{"compound": "otherwise H-covered Si(110)", "system": "band of the Si-H stretch of SiH bonded to three Si (2 modes per cell) at the reacting site after the step SiH2Cl2(g) → SiH2Cl* + Cl* (at two bonded surface atoms (bare Si and bare Si)), 1.3 nm² cell", "method": "r²SCAN+rVV10", "remark": "the product may have lower forms", "harmonic frequency ω seen with the IR field perpendicular to the surface plane [cm⁻¹]": 2179, "infrared absorption wavenumber (harmonic approx., in-plane field) [cm⁻¹]": 2173}
{"compound": "SiO2 (amorphous, surface OH: 4.1 nm⁻²)", "system": "band of the bend of OH bonded to Si (mixed with the antisymmetric Si-O stretch of OH bonded to Si; the 3rd highest in wavenumber of 3 such; one mode per cell) at the reacting site before the step O-H* + (O)2Hf(C5H5)(NMe2)* → (O)3Hf(C5H5)* + HNMe2 (earlier: HfCp(NMe2)3 binds at O-H and loses NMe2 as HNMe2, then the grafted group loses NMe2 as HNMe2 to another O-H), 1.5 nm² cell", "method": "GGA-PBEsol", "remark": "such values missed their lab check in r2SCAN+rVV10; one small patch, and a learned potential made the glass", "ν̃_harm [cm⁻¹]": 882}